Formula; Space group; System; Theory; Surface energy [J/m2]
Ag2MgSiTe4; I-42m; (100)-oriented surface, t_film = 12.6 Å; DFT-PBEsol; 0.42
Al3Cr2; P4132; (001)-oriented surface, t_film = 11.3 Å; SevenNet-0 (machine-learned potential); 1.65